First-principles data

| crystal | case | theory | remark | ¹⁷O C_Q [MHz] |
|---|---|---|---|---|
| amorphous InGaZnO4 of low density (5.53 g/cm³) | O atom (bonded to 1 In, 1 Ga and 2 Zn at 1.94 to 2.22 Å), defect-free, quenched sample 1 | LAK on r²SCAN geometries | such values missed their lab check; a learned potential made the glass | -0.85 |